Simulation summary

compound, symmetry, functional, magnetic moment per atom [μB per atom]
KLuZnSe3, Cmcm, HSE06 hybrid DFT, 0.0